r²SCAN molecular dynamics gives the recoil ejection of Si from the surface of rearranged form of amorphous SiO2 with OH (kick along the outward normal to the Si atom and not to its ligands, which has 4 Si-O bonds to the surface or its ligands and lies 2.57 Å below the highest atom, 1.45 nm² cell at 0 K, one trajectory after a recoil of 29.8 eV) (remark: a learned potential made the glass) a potential energy change ΔV at 5.92 fs along the trajectory of 6.05 eV, a potential energy change ΔV at 12.6 fs along the trajectory of 9.16 eV, a potential energy change ΔV at 19.4 fs along the trajectory of 14.49 eV, a potential energy change ΔV at 27.54 fs along the trajectory of 18.11 eV, a potential energy change ΔV at 35.98 fs along the trajectory of 19.78 eV and a potential energy change ΔV at 45.77 fs along the trajectory of 20.94 eV.
r²SCAN molecular dynamics predicts that one impact of a neutral 50 eV Ar atom on dimerized Si(100) (2×1) with a single H chemisorbed on every dimer atom (normally incident, offset 0.1 Å from the centre of the widest interatomic gap at the top, straight-line path 1.91 Å from one Si 1.2 Å below the top and 0.15 Å from a second Si 2.5 Å below the top, T<sub>s</sub> = 0 K, depth positive into the host from its highest atom, negative above) (remark: one trajectory, not a mean) has a potential energy change ΔV at 0.8 fs along the trajectory of -0.02 eV, a potential energy change ΔV at 5 fs along the trajectory of 0.03 eV, a potential energy change ΔV at 9.2 fs along the trajectory of 0.19 eV, a potential energy change ΔV at 13.4 fs along the trajectory of 0.77 eV, a potential energy change ΔV at 17.6 fs along the trajectory of 2.84 eV and a potential energy change ΔV at 22 fs along the trajectory of 8.24 eV.